{"compound": "amorphous SiO2 surface with an OH density of 4.1 nm⁻²", "system": "reaction O-H* + MoCp2H2 → O-MoH(C5H5)2* + H2 (MoCp2H2 = bis(cyclopentadienyl)dihydridomolybdenum) at a full inhibitor layer of bis(dimethylamino)dimethylsilane (bound by SiMe2(NMe2)2 + H* → SiC4H12N* + C2H7N; 2.1 per nm²), less one molecule per cell,, surface cell area 1.45 nm², p = 10 Pa", "method": "transition-state theory on ωB97M-V//r²SCAN+rVV10", "remark": "not checked against measurements; one patch of a glass that a learned potential made; the reference layer relaxed to a lower form; the slab has a lower form; with estimated vibrations", "Arrhenius activation energy of desorption of the gaseous product (250 °C) [eV]": 0.00, "log10 of the rate constant of desorption of the gaseous product in s⁻¹ (250 °C)": 12.3}
{"compound": "β-phase Si3N4(0001) covered by 6.0 OH and 6.0 NH per nm²", "system": "reaction O-H* + Ru(acac)2(CO)2 → O-Ru(acac)(CO)2* + Hacac (Ru(acac)2(CO)2 = bis(acetylacetonato)dicarbonylruthenium), surface cell area 1.50 nm², p = 10 Pa", "method": "transition-state theory on optB88-vdW//r²SCAN+rVV10", "remark": "not checked against measurements; the slab has a lower form", "Arrhenius activation energy of desorption of the gaseous product (250 °C) [eV]": 0.96, "log10 of the rate constant of desorption of the gaseous product in s⁻¹ (250 °C)": 10.2}